Calculated properties

* CoMgCr$_4$O$_8$ in F$\bar{4}$3m: AM05 (remark: not the ground state; doubtful: it includes the strain energy of another functional's geometry) heat of formation -1.85 eV/atom
* PtAg$_3$CuAl$_3$ in P4mm: DFT-r2SCAN (remark: doubtful: it includes the strain energy of another functional's geometry) heat of formation -0.17 eV/atom
* K$_5$NaS$_3$ in P$\bar{6}$2m: SevenNet-0 (machine-learned potential) heat of formation -0.95 eV/atom
* TiSnS$_4$ in P$\bar{4}$m2: DFT-PBEsol heat of formation -0.73 eV/atom